Simulation summary

- Mg3Rh2Cu (P4/mmm, #123): DFT-r2SCAN ħω_p (intraband, unscreened) 5.36 eV, unscreened plasma energy (minimum over polarisation directions) 5.20 eV, energy of the lowest plasmon mode 14.89 eV, −Re(ε)/Im(ε) at a wavelength of 633 nm 0.65, solar absorptivity of the opaque material 32 %, visible light transmittance of a 10 nm film 29 %
- BaCd (Pm-3m, #221): DFT-r2SCAN V/N 38.1 Å^3/atom